First-principles data

Fd-3m Si(110) on Pmc21 AlGaN2(100) [wurtzite (11-20)] | r2SCAN+rVV10 | work of separation: 2.62 J/m² | shortest distance across: 1.79 Å | interface dipole: 0.70 eV
1L-ZrNI/1L-BiBrTe | r2SCAN+rVV10 | binding energy: 12.76 meV/Å² | spacing: 3.779 Å | interface dipole: -0.062 eV